Computed values

Within WC, rock-salt hafnium carbide [Fm-3m] (uniaxial strain ε = +0.5% along [001]) is found to have a density of electronic states g(E) within roughly 0.2 eV on either side of the Fermi level of 0.145 states/eV per atom.

Within DFT-r2SCAN, ordered W0.5Mo0.5N [Pmm2] (+2% biaxial strain parallel to (001)) is found to have a density of electronic states g(E) within roughly 0.2 eV on either side of the Fermi level of 0.531 states/eV per atom and a mean magnitude of the group velocity on the Fermi surface of 5.350 10⁵ m/s.

PdNi [R-3m] was studied in revTPSS, where its density of electronic states g(E) within roughly 0.2 eV on either side of the Fermi level equals 1.303 states/eV per atom, its mean magnitude of the group velocity on the Fermi surface equals 3.154 10⁵ m/s, its spin polarization around the Fermi energy equals -73.40 % and its maximum local spin moment equals 0.808 Bohr magnetons.

Mg2AgCd [Fm-3m] (under 4 GPa) was studied in DFT-PBE, where its density of electronic states g(E) within roughly 0.2 eV on either side of the Fermi level equals 0.256 states/eV per atom and its mean magnitude of the group velocity on the Fermi surface equals 13.08 10⁵ m/s.

Within revPBE, CoCuAl3 [I4mm] (+2% biaxial strain parallel to (001)) is found to have a density of electronic states g(E) within roughly 0.2 eV on either side of the Fermi level of 0.395 states/eV per atom.

Within DFT (LDA), In (indium) [I-43d] (-1% biaxial strain parallel to (001)) (remark: doubtful: the k-mesh, or the interpolation on it, may be too coarse) is found to have a density of electronic states g(E) within roughly 0.2 eV on either side of the Fermi level of 0.519 states/eV per atom.

Within vdW-DF-C09, CoNbSe4 [P-6m2] (-1% biaxial strain parallel to (0001)) is found to have a density of electronic states g(E) within roughly 0.2 eV on either side of the Fermi level of 0.761 states/eV per atom, a strain-induced change in total energy of 2.155 meV atom⁻¹ and a mean in-plane stress σ_∥ (positive = tensile) of -1.976 GPa.

Al2B2N3As [Cm] was studied in DFT-r2SCAN, where its density of electronic states g(E) within roughly 0.2 eV on either side of the Fermi level equals 0.132 states/eV per atom.

Mg2YCP [P4mm] was studied in DFT-PBEsol, where its density of electronic states g(E) within roughly 0.2 eV on either side of the Fermi level equals 0.111 states/eV per atom.

Within DFT-PBEsol, Ta2CO [P-6m2] (at 15 GPa) is found to have a density of electronic states g(E) within roughly 0.2 eV on either side of the Fermi level of 0.043 states/eV per atom.

LaMnO3 (lanthanum manganite) [Pm-3m] was studied in DFT-r2SCAN, where its density of electronic states g(E) within roughly 0.2 eV on either side of the Fermi level equals 0.101 states/eV per atom, its spin polarization around the Fermi energy equals 99.95 % and its maximum local spin moment equals 3.731 Bohr magnetons. In the lab, LaMnO3 (perovskite, Pnma) shows an ordered moment of 3.9 μB (for Mn).

Within DFT-PBE, In2BAs3 [P3m1] (-1% uniaxial strain along [0001]) is found to have a density of electronic states g(E) within roughly 0.2 eV on either side of the Fermi level of 0.066 states/eV per atom.

LiB (lithium monoboride) [P63/mmc] (under +2.25% shear between [0001] and [1-100]) was studied in RPBE, where its density of electronic states g(E) within roughly 0.2 eV on either side of the Fermi level equals 0.150 states/eV per atom, its mean magnitude of the group velocity on the Fermi surface equals 5.680 10⁵ m/s, its strain-induced change in total energy equals 0.154 meV atom⁻¹ and its shear stress equals 0.195 GPa.

ZrN (zirconium nitride) [P63/mmc] (uniaxial strain ε = -1% along [0001]) was studied in DFT-r2SCAN, where its density of electronic states g(E) within roughly 0.2 eV on either side of the Fermi level equals 0.306 states/eV per atom, its mean magnitude of the group velocity on the Fermi surface equals 4.742 10⁵ m/s, its strain-induced change in total energy equals 1.938 meV atom⁻¹ and its uniaxial stress σ (positive in tension) equals -4.991 GPa.

NaSr2SiCl [P4mm] was studied in DFT-r2SCAN, where its density of electronic states g(E) within roughly 0.2 eV on either side of the Fermi level equals 0.232 states/eV per atom.

Within DFT-PBE, ScNbNi2 [Pm] (uniaxial strain ε = +1.5% along [001]) is found to have a density of electronic states g(E) within roughly 0.2 eV on either side of the Fermi level of 0.795 states/eV per atom, a mean magnitude of the group velocity on the Fermi surface of 1.944 10⁵ m/s, a strain-induced change in total energy of 0.569 meV atom⁻¹ and a uniaxial stress σ (positive in tension) of 0.781 GPa.

LiMg2Zn [Fm-3m] was studied in DFT (LDA), where its density of electronic states g(E) within roughly 0.2 eV on either side of the Fermi level equals 0.256 states/eV per atom and its mean magnitude of the group velocity on the Fermi surface equals 10.89 10⁵ m/s.

W3Ni [Pm-3m] was studied in DFT-r2SCAN, where its density of electronic states g(E) within roughly 0.2 eV on either side of the Fermi level equals 0.715 states/eV per atom and its mean magnitude of the group velocity on the Fermi surface equals 5.602 10⁵ m/s.

WSi2 (tungsten disilicide) [P6/mmm] was studied in DFT-r2SCAN, where its density of electronic states g(E) within roughly 0.2 eV on either side of the Fermi level equals 0.398 states/eV per atom, its mean magnitude of the group velocity on the Fermi surface equals 8.321 10⁵ m/s and its energy difference ΔE with respect to the P6222 phase equals 666.9 meV atom⁻¹.

Within LDA+U, FePb2TaSe6 [Fm-3m] is found to have a density of electronic states g(E) within roughly 0.2 eV on either side of the Fermi level of 0.450 states/eV per atom, a spin polarization around the Fermi energy of -40.06 % and a maximum local spin moment of 3.668 Bohr magnetons.

Ga2AlNAs2 [P3m1] (-0.75% biaxial strain parallel to (0001)) was studied in DFT-PBE, where its density of electronic states g(E) within roughly 0.2 eV on either side of the Fermi level equals 0.106 states/eV per atom, its strain-induced change in total energy equals 1.191 meV atom⁻¹ and its mean in-plane stress σ_∥ (positive = tensile) equals -1.136 GPa.

AuCuSn2 [Imm2] (uniaxial strain ε = -0.5% along [010]) was studied in DFT-PBEsol, where its density of electronic states g(E) within roughly 0.2 eV on either side of the Fermi level equals 0.309 states/eV per atom, its strain-induced change in total energy equals 0.251 meV atom⁻¹ and its uniaxial stress σ (positive in tension) equals -0.692 GPa.

Within BLYP, IrNiGeSi [Pmc21] (-1.5% uniaxial strain along [010], other dimensions held) is found to have a density of electronic states g(E) within roughly 0.2 eV on either side of the Fermi level of 0.340 states/eV per atom.

ordered Sn0.375Si0.625 [P3m1] was studied in DFT (LDA), where its density of electronic states g(E) within roughly 0.2 eV on either side of the Fermi level equals 0.230 states/eV per atom.